Simulation summary

GaInPt (F-43m, cubic) was studied in WC (remark: doubtful), where its DOS near EF (about ±0.4 eV) equals 0.373 states/eV per atom. Within r2SCAN meta-GGA, a neutral Ti vacancy in Sr2TiCrO6 (Fm-3m) (40-atom cell) is found to have a DOS near EF (about ±0.4 eV) of 0.138 states/eV per atom, a spin polarisation of the electronic states near the Fermi level of 99.61 %, a M_tot per cell of 4.001 μ_B and a max. atomic spin moment ms of 1.779 μ_B. Within HSE12s, Ag3Ga2Sr (C2/m, monoclinic) is found to have a DOS near EF (about ±0.4 eV) of 0.392 states/eV per atom. Al5InN4P2 (Cm, monoclinic) was studied in r2SCAN meta-GGA, where its DOS near EF (about ±0.4 eV) equals 0.037 states/eV per atom.